DFT results

Hf2FeN in R-3m
functional: PBEsol+SOC
density of states within about 0.2 eV of the Fermi level: 0.505 states/eV per atom
largest spin moment on one atom: 1.376 μB
largest orbital moment on one atom, in size: 0.062 μB

BaTiP2 in R-3m, lattice parameters set to BaHfP2 values
functional: r²SCAN
elastic constant C13: 33.27 GPa
elastic constant C33: 120.9 GPa
elastic constant C44: 43.79 GPa
Poisson's ratio (Hill average): 0.228
longitudinal speed of sound in a polycrystal: 4.969 km/s
transverse speed of sound in a polycrystal: 2.950 km/s

AgNaZnSiTe4 in I-4
functional: PET-MAD-S 1.6 (machine-learned potential)
shear modulus (Hill average): 11.64 GPa
Young's modulus (Hill average): 31.58 GPa
elastic constant C11: 45.39 GPa
elastic constant C12: 32.72 GPa
elastic constant C13: 28.98 GPa
elastic constant C33: 58.94 GPa

NaGeP in R3m
functional: vdW-DF3-opt1
calculated smallest direct gap: 1.286 eV